| formula | case | method | remark | energy of the initial state relative to the neutral dangling bond alone, H2 in the gas and an electron at the conduction edge of Si [eV] | energy of the transition state relative to the neutral dangling bond alone, H2 in the gas and an electron at the conduction edge of Si [eV] |
|---|---|---|---|---|---|
| N(Si)2 dangling-bond defect near the Si(001)/Si3N4 interface | 0.0 Å into the Si from interface 2, total charge -1, reaction: N-H + H in a bond of the channel → bare N + H2 | hybrid DFT (HSE06) | one path at one site in one model; the bonds that change differ from those named; not checked against measurements | -1.38 | -0.09 |